Calculated properties

amorphous SiO2 with 4.1 OH per nm², C atom (in C6H15O3Si; bonded to 2 H, O and C; one of 3 alike) of the adsorbed product of the step O-H* + Si(OEt)4 → O-Si(OEt)3* + EtOH, coverage 0.69 per nm² by r2SCAN+rVV10 (remark: one small patch, and a learned potential made the glass; the surface is metastable, as it has a lower form; the product may have lower forms) => bond length C-H 1.09 Å, bond length C-O 1.44 Å, bond length C-C 1.51 Å, height above the adsorbate-free surface's top heavy atom 1.5 Å
(0001) face of ruthenium with 25% of its hcp hollows filled by oxygen in a 2×2 superstructure, C atom (bonded to H, C and S, and to Ru of the surface) of intact adsorbed thiophene, coverage 0.99 per nm² by r2SCAN+rVV10 (remark: partly dissociated, with a bond stretched by over 18%; a bond of the surface opens) => bond length C-H 1.09 Å, bond length C-C 1.46 Å, bond length C-S 1.80 Å, bond length C-Ru (to the surface) 2.16 Å, height above the adsorbate-free surface's top heavy atom 0.9 Å